Computed values

| Compound | Symmetry | Theory | Reflectance at 450 nm [%] | Reflectance at 550 nm [%] | Reflectance at 633 nm [%] | Reflectance at 650 nm [%] |
|---|---|---|---|---|---|---|
| SrAu2Ga2 | P4/nmm | r2SCAN | 68 | 70 | 70 | 70 |
| Rh2ZnAl | Fm-3m | r2SCAN | 52 | 50 | 51 | 52 |
| Ru2GaP | P4/mmm, No. 123 | r2SCAN | 57 | 48 | 43 | 42 |
| ZrPd | Cmcm, No. 63 | r2SCAN | 45 | 51 | 56 | 56 |
| Mg2Rh5SnB2 | P4/mbm, No. 127 | r2SCAN | 45 | 51 | 50 | 50 |
| La3Rh2PdIn3 | P-62m, No. 189 | r2SCAN | 51 | 52 | 54 | 54 |
| BaRhSb | P21/c, No. 14 | r2SCAN+rVV10 | 39 | 44 | 45 | 45 |
| PtCu2Au | P4/mmm, No. 123 | r2SCAN | 57 | 62 | 63 | 64 |
| Co5Zn2AlB2 | P4/mbm, No. 127 | r2SCAN | 42 | 49 | 52 | 52 |
| MgPtAl3 | Pnma, No. 62 | r2SCAN | 66 | 67 | 67 | 67 |
| Ba6Bi3O2 | I4/mmm, No. 139 | r2SCAN+rVV10 | 28 | 26 | 25 | 24 |
| SrPdBi2 | Cmcm, No. 63 | r2SCAN+rVV10 | 39 | 46 | 53 | 54 |
| LaRhPd2Ga4 | R-3m | r2SCAN | 45 | 50 | 51 | 52 |
| MgPtZn4 | P6/mmm, No. 191 | r2SCAN | 63 | 66 | 71 | 70 |
| LaNi2Au3 | P6/mmm, No. 191 | r2SCAN | 57 | 57 | 64 | 65 |
| Ba2CaGa3Sn4 | P-4m2, No. 115 | r2SCAN | 54 | 56 | 57 | 57 |
| Ba2SrAu2 | P4/mbm, No. 127 | r2SCAN | 57 | 67 | 65 | 65 |
| Y5AsSe5 | C2/m | r2SCAN+rVV10 | 20 | 15 | 8 | 7 |
| TiBiSb | Ima2, No. 46 | r2SCAN | 59 | 57 | 57 | 58 |
| Hf6GeBi2 | P-62m, No. 189 | r2SCAN | 46 | 61 | 57 | 56 |
| BaPd2SnAs | P4/nmm, No. 129 | r2SCAN | 25 | 57 | 62 | 61 |
| BaAu2InSe4 | I222, No. 23 | r2SCAN+rVV10 | 30 | 29 | 23 | 22 |
| Ba2Zn3Sb2O2 | I4/mmm, No. 139 | r2SCAN | 40 | 36 | 33 | 33 |
| Hf2NbC2 | C2/c, No. 15 | r2SCAN | 42 | 42 | 47 | 47 |